First-principles data

bare monoclinic-phase ZrO2 (-111) substrate, surface Zr atom (bonded to 6 O, and to N of the adsorbate; 1.1 Å below the adsorbate-free surface's top heavy atom) beside intact adsorbed NH3, surface coverage 0.75 nm⁻² by HSE06 ΔSCF on r2SCAN+rVV10 geometries (remark: its lab check passed, but had no case like this; its calibration, in a metal, may not carry over; less sure for a transition metal in a compound) → Zr 3d5/2 binding energy (referenced to the vacuum level of the adsorbate-free surface, calibrated to one measured line) 186.96 eV